First-principles data

We ran r2SCAN+D3(BJ)-ATM on Cd1 Mg1 Se1 Te1(11-20) surface (space group R3m) (8.8 Å film) and found that its electron affinity is 3.50 eV.

When Ca1 Ge1 Zn1(11-20) surface (space group P6$_3$/mmc) (4.2 Å film) is calculated with HSE12, the electron affinity is 2.96 eV.

We ran HSE06 on monoclinic ferric arsenate(010) surface (12.2 Å film) (remark: not the ground state) and found that its electron affinity is 4.93 eV.

When K1 Na2 Se4 V1(100) surface (space group I-42m) (3.7 Å film) is calculated with r2SCAN, the electron affinity is 3.95 eV.

When a (110) film of Cr2 Mg2 O7 (about 15 Å thick (on the ordered crystal's own axes), with S for the outermost O) is calculated with HISS (remark: doubtful: the cells may be in different spin or electronic states, so their differences needn't come from the stated change), the electron affinity is 5.90 eV.

When ordered Mg$_{0.5}$Hg$_{0.5}$O(001) surface (space group C2/c) (10.7 Å film) is calculated with LDA, the electron affinity is 3.96 eV.

When the (010) surface of CsK2Br3 (space group Immm) (10.3 Å film) is calculated with r2SCAN+D4, the electron affinity is 1.03 eV.

When Al1 Ga3 In1 P5(010) surface (space group Cm) (5.9 Å film) is calculated with r2SCAN, the electron affinity is 4.85 eV.

When a sheet of H1 I1 Te1 Zr1 (space group R3m) (1 layer) is calculated with rVV10 (remark: doubtful), the electron affinity is 3.04 eV.

We ran PBEsol on potassium cyanamide(100) surface (space group C2/m) (5.4 Å film) and found that its electron affinity is 0.61 eV.

We ran r2SCAN+D3(BJ) on Hf on the Ti site in a sheet of I2 S2 Ti1 (1 in 8) and found that its electron affinity is 5.05 eV.

When the (11-20) surface of RbNaTlBi (space group R3m) (7.9 Å film) is calculated with PBEsol, the electron affinity is 2.66 eV.

We ran r2SCAN on O3 Ru1 V1(010) surface (space group P-1) (4.2 Å film) and found that its electron affinity is 5.05 eV.

We ran r2SCAN on the (010) surface of Rb2CuVS4 (space group Fddd) (13.2 Å film) and found that its electron affinity is 3.52 eV.

We ran PBEsol on ordered Mg$_{0.5}$Zn$_{0.5}$O(100) surface (space group Pmmn) (6.0 Å film) and found that its electron affinity is 3.97 eV.

When the (10-10) surface of Cd5ZnTe6 (space group P31m) (13.6 Å film) is calculated with PBEsol, the electron affinity is 3.88 eV.

We ran HISS+SOC on Ba1 Bi1 Cd1 F1(100) surface (space group P4/nmm) (6.9 Å film) and found that its electron affinity is 2.49 eV.

When As2 In3 Sb1(010) surface (space group Cmc2$_1$) (11.4 Å film) is calculated with HISS+SOC, the electron affinity is 4.01 eV.

We ran r2SCAN on the (11-20) surface of InAlAs2 (space group P3m1) (8.3 Å film) and found that its electron affinity is 3.72 eV.

When a sheet of MoSTe (space group Pmmn) (2 layers) is calculated with sX-LDA, the electron affinity is 4.22 eV.

When the (11-20) surface of Li6NCl3 (space group P-3m1) (3.6 Å film) is calculated with LDA, the electron affinity is 2.27 eV.

When Br1 Cl2 Cs3(11-20) surface (space group P-3m1) (12.4 Å film) is calculated with HISS, the electron affinity is 1.05 eV.

We ran r2SCAN+D3(BJ) on Cd3 Mg2 S3 Te2(11-20) surface (space group R3m) (8.5 Å film) and found that its electron affinity is 3.72 eV.

We ran HSE06 on the (100) surface of NdY3S6 (space group P21/m) (10.3 Å film) and found that its electron affinity is 4.53 eV.